## SiO2(101) (α-cristobalite, 4.9 single silanols/nm²), band of the Si-O stretch of O bonded to Hf and Si (mixed with the Hf-O stretch of O bonded to Hf and Si; one mode per cell) at the reacting site before the step Hf-O-H* + SiH3(NiPr2) → Hf-O-SiH3* + HNiPr2 (earlier: HfCl4 binds at O-H and loses Cl as HCl, then H2O replaces the grafted group's Cl with OH, releasing HCl (three times)), cell covering 1.6 square nanometres
rev-vdW-DF2 results
remark: such values missed their lab check in r2SCAN+rVV10
ν̃_harm: 1019 cm-1

## H-passivated Si(100)-2×1 surface made up of H–Si–Si–H dimers, gain peak (mostly the bend of CH bonded to two C and Ru) in the infrared difference spectrum (after less before, reacting groups only, field normal to the surface, 20 cm-1 line width) of the step Si-H* + RuCp2 → Si-Ru(C5H5)* + CpH, cell covering 1.2 square nanometres
r2SCAN+rVV10 results
remark: the product may have lower forms
ν̃_harm: 1006 cm-1